First-principles data

According to r2SCAN on r2SCAN+rVV10 geometries, a surface Hf atom (bonded to 6 O and H; 1.4 Å below the adsorbate-free surface's top heavy atom) beside intact adsorbed SiH2(NHtBu)2 on bare monoclinic HfO2(-111) (coverage 0.76 per nm²) (remark: at best metastable, as a reacted form is lower) has a Bader charge of Hf (ground state) of 2.60 e and a Bader charge of Hf (with the core hole, counting its charge) of 2.71 e.